- 3C polytype of SiC (F-43m) with aluminum substituting for 3.7% of the silicon at a dopant density of 1.8×10²¹ cm⁻³, periodic neutral impurities, r2SCAN lattice of the undoped host, spin-orbit coupling neglected: HSE06 on r²SCAN geometries (remark: not checked against measurements) shift caused by doping in the lowest of the levels split from the top of the valence band -0.450 eV, SW of the lowest VBM sublevel 12 %, dopant-induced energy shift of the second-lowest-lying state split from the valence-band edge 0.197 eV, second-lowest-sublevel spectral weight of the split valence band edge Ev 87 %
- InP (F-43m) with Ge on 6.25% of the P sites (1.2×10²¹ cm⁻³), periodic array of neutral dopants, at the undoped r2SCAN+rVV10 lattice, no spin-orbit coupling: LAK on r²SCAN geometries (remark: not checked against measurements) shift caused by doping in the lowest of the levels split from the top of the valence band -0.532 eV, SW of the lowest VBM sublevel 18 %, dopant-induced energy shift of the second-lowest-lying state split from the valence-band edge 0.304 eV, second-lowest-sublevel spectral weight of the split valence band edge Ev 81 %
- InGaZnO4 in the R3m structure with 25% Lu occupancy of the Zn positions (dopant density 3.1×10²¹ cm⁻³), non-SOC calculation, crystal with distinct Ga and Zn layers, ordered array of charge-neutral dopants, undoped lattice constants from r2SCAN: HSE06 on r²SCAN geometries (remark: not checked against measurements; the valence band edge is ill-defined) shift caused by doping in the lowest of the levels split from the top of the valence band -0.904 eV, SW of the lowest VBM sublevel 26 %, dopant-induced energy shift of the second-lowest-lying state split from the valence-band edge -0.735 eV, second-lowest-sublevel spectral weight of the split valence band edge Ev 14 %, shift on doping of the third-lowest level into which the valence band edge splits -0.359 eV, spectral weight of the third-lowest level into which the valence band edge splits 28 %
- SiGe (F-43m) at a substitutional In doping level of 7.3×10²⁰ cm⁻³ (Si-site dopant fraction x = 3.12%), ordered alloy, neutral dopants in a periodic supercell, undoped r2SCAN lattice parameters, without SOC: HSE06 on r²SCAN geometries (remark: not checked against measurements) shift caused by doping in the lowest of the levels split from the top of the valence band -0.794 eV, SW of the lowest VBM sublevel 10 %, dopant-induced energy shift of the second-lowest-lying state split from the valence-band edge 0.189 eV, second-lowest-sublevel spectral weight of the split valence band edge Ev 89 %